Within r2SCAN meta-GGA, the Sc_Ga defect in indium gallium zinc oxide [P2/m, #10] (Ga/Zn row ordering, q = 0) (remark: such values missed their lab check) is found to have an average initial-state O 1s core-level shift (CLS, binding-energy scale) from pristine bulk for 3 atoms in the shell 2.0 Å from the defect center, lower in value of the shell's 2 environments of -0.25 eV, an initial-state O 1s core-level binding energy shift relative to the pristine crystal for an atom 2.0 Å from the defect center (higher value of 2 inequivalent site types at that distance) of -0.18 eV, an initial-state ΔBE(O 1s) vs. defect-free crystal (single atom at r = 2.2 Å from defect center) of -0.04 eV and an initial-state O 1s core-level binding-energy shift relative to the perfect crystal, averaged over 2 atoms 4.0 Å from the defect center of -0.06 eV.
the reaction Ru(C6H6)(chd)* → Ru(cyclo[CCHCHCHCHCH])(chd)* + H* on Ru(0001) precovered with 3.8 CO per nm² (1.59 nm² cell, chd: 1,3-cyclohexadiene) was studied in harmonic transition-state theory on RPBE//rev-vdW-DF2 (remark: the reactant is unbound in this method, so this means little), where its log10 of the rate constant of the forward reaction in s⁻¹ at 200 °C equals 7.4, its log10 of the rate constant of the forward reaction in s⁻¹ at 300 °C equals 8.5 and its log10 of the rate constant of the forward reaction in s⁻¹ at 400 °C equals 9.2.
Within r2SCAN+rVV10, pyrrole adsorbed on bare TiN(100) (molecularly adsorbed at 0.86 per nm²) is found to have a net Bader charge of the adsorbate of 0.01 e and a work function shift upon adsorption of -0.34 eV.
An O atom (bonded to 3 Ga and 1 Zn; 2.67 Å from the defect) at an O vacancy holding one H (charge -1; as H on metal; the missing O was bonded to 3 Ga; nearest metals Ga at 1.5 Å, Ga at 1.7 Å, Ga at 2.1 Å, Ga at 3.2 Å and Ga at 3.4 Å) in amorphous Ga-Zn-O with Ga:Zn = 5:1 was studied in r2SCAN meta-GGA (remark: not checked against measurements; a learned potential made the glass; metals trap two of the electrons, and in HSE06 such forms are almost never as stable as charge +1; without the cell's charged background, about 0.2 eV higher per unit of positive charge; with the core hole its sign may differ), where its initial-state oxygen 1s core-electron binding energy minus its mean value in the film without defects equals -0.31 eV and its defect-induced initial-state shift in the O 1s binding energy of the same atom equals -0.22 eV.
The reaction [C5H9O2]* + Ru(tmm)(CO)3 → [C5H9O2]Ru(tmm)(CO)2* + CO (Ru(tmm)(CO)3 = tricarbonyl(trimethylenemethane)ruthenium) at a full inhibitor layer of pivalic acid (bound by tBuCOOH + OH* → C5H9O2* + H2O; 2.8 per nm²), less one molecule per cell, on amorphous SiO2 with 4.1 OH per nm² (1.45 nm² cell) was studied in optB88-vdW//r2SCAN+rVV10 (remark: not checked against measurements; one patch of a glass that a learned potential made; the slab has a lower form), where its adsorbed-product state energy with respect to the isolated reactants equals 0.55 eV and its reaction energy to the fully separated products, referenced to the separated reactants equals 0.79 eV.
An In atom (bonded to 5 O at 2.07 to 2.19 Å) in amorphous indium gallium zinc oxide with an atomic ratio of In:Ga:Zn = 5:1:6 (sample 3, generated by quenching, no defect introduced) was studied in HSE06 on r2SCAN geometries (remark: such values missed their lab check, which had only other elements; a learned potential made the glass), where its ¹¹⁵In quadrupolar coupling constant C_Q equals 164 MHz.
The Fe_i defect in monoclinic hafnium dioxide (charge 0, spin 1, about C1 symmetry, nucleus: O with 3 Hf at 2.06 to 2.11 Å, 2.41 Å from the atom with the most spin) was studied in DD-PBE0 on HSE06 geometries, where its Fermi contact hyperfine coupling a_iso of ¹⁷O equals -11.2 MHz, its ¹⁷O axial hyperfine parameter b with A∥ = a + 2b equals -2.21 MHz, its ¹⁷O NQCC equals -1.00 MHz and its integrated spin magnetization in the atom's Voronoi volume equals 0.013 electrons.
Within r2SCAN+rVV10, a T-phase (P42/nmc) ZrO2 (112) film with 8 layers of metal ions and vacuum on both sides (1 O removed from each face of the 37 Å² slab cell with 2 Cl added for each one, indexed using cell edges of 3.6, 3.6 and 5.2 Å) (remark: not checked against measurements; it may have no barrier to the lower form; only metastable; the k-mesh can miss a band edge) is found to have an average bulk-based EA of the two surfaces of 4.58 eV.
Within HSE06 on r2SCAN geometries, B on C's site at the Si core of the basal 30° Shockley partial in SiC [P63mc] (4H polytype, Burgers vector 1/3⟨1-100⟩, line along ⟨11-20⟩, glide plane (0001), core structure: glide set, with its core atoms paired along the line, one defect per 12.3 Å of line) (remark: not checked against measurements) is found to have a most stable charge state at the dislocation core with the Fermi level at mid-gap of -1 e, a most stable charge state in the bulk with the Fermi level at mid-gap of -1 e, a +1/-1 charge-state transition energy at the dislocation core, referenced to the bulk valence band edge of 1.32 eV, a charge transition level ε(+1/0) in the bulk, relative to the VBM of 0.01 eV and a charge transition level ε(0/-1) in the bulk, relative to the VBM of 0.59 eV.
Within r2SCAN ΔSCF on r2SCAN+rVV10 geometries, an N atom (in C10H24MoN3; bonded to C and Mo; accepting an H bond from O; one of 2 alike) of the adsorbed product of the step O-H* + Mo(NtBu)2(NMe2)2 → O-Mo(NtBu)2(NMe2)* + HNMe2 on hydroxylated α-Al2O3(0001), with 15.3 bridging OH per nm² (coverage 0.73 per nm²) (remark: not checked against measurements; the product may have lower forms) is found to have a core-level N 1s binding-energy shift (relative to N bonded to C and Mo in gaseous Mo(NtBu)2(NMe2)2) of -0.50 eV, an initial-state part of the N 1s shift (relative to N bonded to C and Mo in gaseous Mo(NtBu)2(NMe2)2) of 0.20 eV and a final-state (screening) part of the N 1s shift (relative to N bonded to C and Mo in gaseous Mo(NtBu)2(NMe2)2) of -0.70 eV.
Within r2SCAN+rVV10//rev-vdW-DF2, CHCHCHCCH* → CHCHCH* + CHC* on Hf/N-terminated HfN(100) (remark: not checked against measurements; the program warned about an electronic state) is found to have a reaction energy at infinite separation of the adsorbed species of 0.07 eV.
Within optB88-vdW//r2SCAN+rVV10, the reaction [CH3O3S]* + MoCl5 → Cl* + [CH3O3S]MoCl4 at a full inhibitor layer of methanesulfonic acid (bound by MeSO3H + NH2* → CH3SO3* + NH3; 3.4 per nm²) on a-Si3N4 slab terminated by NH2 (4.3 nm⁻²) and NH (4.3 nm⁻²) (1.16 nm² surface unit cell) (remark: not checked against measurements; its edge-sharing tetrahedra may be unusually reactive; one patch of a glass that a learned potential made; the slab has a lower form) is found to have a transition-state energy relative to the separated reactants of 1.24 eV, an energy barrier with respect to the adsorbed state of 2.13 eV, an adsorbed-product state energy with respect to the isolated reactants of -0.44 eV and a reaction energy to the fully separated products, referenced to the separated reactants of 0.66 eV.